Computed values

rMS-RPBEl run on PtSbTe [P213, No. 198], (001) surface, 13.1 Å slab finished: computed energy band gap = 0.00 eV
DFT-HSE06 run on Ti4Cu3Ag3 [Amm2] (remark: not the ground state) finished: computed energy band gap = 0.00 eV
HSE12 run on Sb2Te3 [Fdd2, No. 43], (110) surface, 9.5 Å slab finished: computed energy band gap = 1.01 eV; vs lab value: Sb2Te3 (phase not stated): band gap = 0.3 eV (approximate value, p-type)
mBEEF run on In2GaPSb2 [I-4m2, No. 119] finished: computed energy band gap = 0.00 eV
HSEsol run on Ta4N5, (100)-oriented slab, thickness ~14 Å, O replacing the outermost N atoms finished: computed energy band gap = 0.00 eV
DFT-PBEsol run on CdSe [P42/mnm], (110) surface, 7.9 Å film finished: computed energy band gap = 1.57 eV; vs lab value: bulk CdSe (hexagonal (α)): band gap = 1.7 eV (direct)
DFT-HSE06 run on FePt3Cu4 [P-1] finished: computed energy band gap = 0.00 eV
rSCAN run on MgY2Te4 [C2/m, No. 12] finished: computed energy band gap = 1.29 eV
optB88-vdW run on RbInP [C2/m, No. 12], (010) surface, 6.2 Å slab finished: computed energy band gap = 0.29 eV
rVV10 run on Hf2TiTe6 [R-3, No. 148], 2D sheet, 1-layer slab finished: computed energy band gap = 0.00 eV
DFT-HSE06 run on ordered Sr0.8Ca0.2S [I4/mmm, No. 139], (100) surface, 4.2 Å slab finished: computed energy band gap = 3.57 eV
GAM run on HfPo [Fm-3m], (001) surface, 11.9 Å film finished: computed energy band gap = 0.00 eV
HSE06+D3(BJ) run on Hf2TaSe6 [C2/m, No. 12] finished: computed energy band gap = 0.00 eV
DFT-HSE06 run on WMoCr [P3m1] finished: computed energy band gap = 0.00 eV
PBEsol+DMFT run on Co3Ni [Pm-3m, No. 221], (111) surface, 6.0 Å slab finished: computed energy band gap = 0.00 eV
DFT-HSE06 run on Ti2NbC2N [I4mm, No. 107], (100) surface, 9.2 Å slab finished: computed energy band gap = 0.00 eV